{"formula": "InGaZnO4 in the amorphous phase", "case": "In atom (bonded to 4 O and 1 H; to 5 O without the defect; 1.82 Å from the defect) at an O vacancy holding two H (charge +2; as one H on metal and a hydroxyl; the missing O was bonded to 3 In and 1 Zn; nearest metals In at 1.8 Å, Zn at 2.0 Å, In at 2.4 Å, In at 2.6 Å and Ga at 3.5 Å)", "xc": "HSE06 on r²SCAN geometries", "remark": "such values missed their lab check, which had only other elements; a learned potential made the glass; includes a lasting rearrangement of the glass", "indium-115 quadrupolar coupling C_Q [MHz]": -87}